At the r2SCAN with the gap of HSE06, with independent particles level, 4H-SiC [P63mc] shows a film's extinction coefficient k at 248 nm of 0.04 and a film's refractive index n at 248 nm of 3.15.
According to r2SCAN+rVV10, with independent particles, trigonal LiSb4Se7 [P-3m1] has a film's extinction coefficient k at 248 nm of 2.81 and a film's refractive index n at 248 nm of 1.16.